Calculated properties

| Compound | Space group | Case | Method | Remark | Result |
|---|---|---|---|---|---|
| Pd_4 cluster on clean Si-Co-Si-trilayer-terminated CoSi2(111) | - | not reacted with the substrate | RPBE | the same calculation in r2SCAN+rVV10 missed its lab check | flat-lying to heaped or upright conversion energy 2.56 eV |
| breaking of the Ge-Si bond in a cluster model of SiGe, GeH(SiH3)(OH)-SiH3, on reaction with NH2O⁻ in the aqueous phase | - | 3 more waters included explicitly, 1 mol dm⁻³ etchant, proceeds directly with no adduct | r²SCAN-D4/SMD//B3LYP-D4 | this method missed its lab check; the change with temperature is unreliable; ωB97M-V's barriers for Ge and SiGe are far above those from measured etch rates | per-bond log10 TST rate (rate in s⁻¹) for 1 M etchant at T = 80 °C -1.8 |
| bilayer of a-Al2O3 on top of a-InGaZnO4 | - | O vacancy with added 2 F (charge 0; 2.4 Å into the amorphous Al2O3 from the interface; nearest its centre are F at 1.8 Å, O at 1.8 Å and Al at 1.8 Å) in a stack | PBEsol on HSE06 geometries | atoms' shifts narrowly missed their lab check; one small model of the interface | initial-state shift in the 2p binding energy of one aluminum atom caused by the defect centered 5.9 Å away -0.04 eV |
| MFM capacitor at V = 0 (film: Pca21 ZrO2 (111), both electrodes: Ru (0001)) | - | 6 cation planes thick, hcp Ru strained to fit the film, abrupt single-domain model, polarization counted from cubic fluorite, with 1/2 N added for each outermost cation at its top interface, polarized toward the top interface | TASK on r²SCAN+rVV10 geometries | not checked against measurements | out-of-plane electric field E_film (negative if opposed to the polarization P) 2.6 MV/cm |
| Ge(111) surface with each topmost Ge atom bonded to one H atom | - | etch step (*Ge)SiI3 → *GeI + SiI2(g) (SiI2 leaving), 1.25 nm² surface cell | r²SCAN+rVV10 | this method missed its lab check on desorption | reaction energy to separated products 1.75 eV; E_des of the gaseous product 0.66 eV |
| reaction of TaI5 with SiHCl3 to form Ta(SiCl3)I4 and HI in the gas phase | - | - | r²SCAN-D4//ωB97X-D3(BJ) | not checked against measurements; an atom bridges the metal and another atom in the product | Δ_rH(298 K) 106.8 kJ mol⁻¹ |
| the reaction CCCHO* + O* → CCCO* + OH* on Rh(100) | - | - | RPBE//rev-vdW-DF2 | not checked against measurements | reaction energy for separately adsorbed reactants and products -0.32 eV |
| divanadium nitride | P-31m | vacancy-mediated migration of Ag, occupying the V lattice site, associated with a missing V atom | RPBE on r²SCAN geometries | the same calculation in r2SCAN missed its lab check | diffusion activation energy at constant vacancy concentration 2.24 eV |
| Hf on Si's site near the interface of HfO2 on Si(001) | - | 0.4 Å into the amorphous HfO2 from interface 2, the lower (001) face of Si against HfO2, at a site bonded to 2 O + 2 Si | HSE06 hybrid DFT | one site in one model; one charge is only metastable; the glass itself may hold the carrier; includes a wider rearrangement of the stack; this method missed its lab check | trap energy E_T − E_V for the 0/-1 transition, referenced to the Si valence band 1.70 eV; (0/-1) charge transition level below the CBM of Si -0.57 eV; ε(0/-1) − E_VBM, a-HfO2 4.55 eV; CTL (0/-1) depth below the a-HfO2 CBM 1.00 eV |
| β-Si3N4 (0001) with surface densities of 6.0 nm⁻² for NH2 and 6.0 nm⁻² for NH | - | C atom (in a molecule with no bond to the surface; bonded to 3 H and N; one of 4 alike) of intact adsorbed W(NtBu)2(NMe2)2, areal coverage of 0.67 per square nanometer | HSE06 ΔSCF on r²SCAN+rVV10 geometries | its lab check passed, but had no case like this | E_B(C 1s) (adsorbate-free surface E_vac = 0, calibrated to one experimental line) 289.98 eV |
| amorphous mixed oxide of indium, gallium and zinc in the atomic proportions 1:3:2 | - | O atom (bonded to 2 Ga and 1 Zn; 2.78 Å from the defect) at an O vacancy with one H 3.6 Å away (charge -1; as H on metal; the missing O was bonded to 1 Ga and 3 Zn; the metals nearest to the vacant site are Zn at 1.2 Å, Ga at 1.6 Å, Zn at 2.4 Å, Ga at 3.0 Å and Ga at 3.5 Å) | LAK on r²SCAN geometries | such values missed their lab check; a learned potential made the glass; metals trap two of the electrons, and in HSE06 such forms are almost never as stable as charge +1 | ¹⁷O C_Q 4.56 MHz |
| molybdenum mononitride | Pnma | O hopping between interstitial positions, parallel to [010], the direction of highest diffusivity, in O2 gas at 1 bar, treated as a dilute solid solution with no compound phases, at equilibrium O replaces one N and pushes it off its site | r²SCAN+rVV10 + harmonic transition-state theory on rescaled r²SCAN geometries and vibrations | not checked against measurements; the defect's cell may have distorted, which slightly raises its energy; the lowest interstitial has a host atom off its site, which may take a high barrier to reach; in the undisturbed crystal it would dissolve less, bind to vacancies much more strongly and perhaps move faster; the small cell strains the saddle, raising its energy; one saddle of the network is mostly a move of host atoms, with an assumed prefactor; one hop wasn't confirmed by a DFT saddle, so a barrier may be higher; a lower path may have been missed; reaching this path from the most stable site may cost more | log₁₀[Φ/(atoms m⁻¹ s⁻¹)] at 100 °C -29.6; log₁₀[Φ/(atoms m⁻¹ s⁻¹)] at 400 °C -8.7; log₁₀[Φ/(atoms m⁻¹ s⁻¹)] at 800 °C 1.1 |
| initially bare Ru(0001), then modified (added O: 7.9 per nm²) | - | recoil ejection of O from the surface, kick along the outward normal to the O atom, which has 3 O-Ru bonds to the surface and is outermost, 0.76 nm² cell at 0 K | PBEsol on r²SCAN geometries | the same calculation in r2SCAN missed its lab check on differences between elements' cohesive energies | rigid dissociation energy for loss of neutral O (no atoms relaxed) 6.22 eV |
| rock-salt MgO:(B,N) with 1 B_Mg and 1 N_O in 16 formula units | - | minimum-energy configuration among those examined, no residual stress, sp. gr. Cm | HSE06 on r²SCAN+rVV10 geometries | not checked against measurements | computed band gap E_g 5.78 eV |
| the transition state of the gas-phase silylation Pt(acac)2 + SiHCl3 → Pt(SiCl3)(acac) + Hacac | - | singlet path, step 2 of 2; Hacac: acetylacetone (enol), acac: acetylacetonate | ωB97X-D3(BJ) | - | Pt–O distance (bond broken in the reaction) 1.97 Å; Mayer bond order of the reaction's scissile Pt–O bond 0.71; H–Si distance (bond broken in the reaction) 2.05 Å; Mayer bond order of the reaction's scissile H–Si bond 0.22; Pt–Si separation for the bond created by the reaction 2.25 Å; Mayer bond order for the platinum–silicon bond established in the course of the reaction 0.99 |
| hydrogen loss from adsorbed SiH4 (SiH4* → SiH3* + H*) on the Si/Ti-terminated C54-TiSi2(131) slab with bulk axes a < b < c | - | - | harmonic transition-state theory on rev-vdW-DF2 | this method missed its lab check on barriers | log10 of the rate constant of the forward reaction in s⁻¹ at 200 °C 12.8; log10 of the rate constant of the forward reaction in s⁻¹ at 300 °C 12.9; log10 of the rate constant of the forward reaction in s⁻¹ at 400 °C 13.0; log10 of the reverse reaction rate per site in s⁻¹ at unit coverages and 300 °C 7.9; log₁₀ of the surface reaction probability per collision from the gas phase at 300 °C 0.0 |